Task: estimate the LAK on r2SCAN geometries result for an H on metal at an O vacancy holding two H (charge +2) in amorphous In-Ga-Zn oxide (In:Ga:Zn = 3:1:2) (remark: such values missed their lab check, which had only other elements; a learned potential made the glass; some sites include a lasting rearrangement of the glass).
Answer: site-averaged ²H NMR quadrupolar coupling magnitude C_Q (7 sites) 0.049 MHz, minimum magnitude of the ²H quadrupolar coupling constant C_Q over 7 sites 0.029 MHz, upper end of the range of ²H C_Q magnitudes at 7 sites 0.072 MHz and ²H NQCC (C_Q) magnitude scatter (1σ, N = 7 sites) 0.016 MHz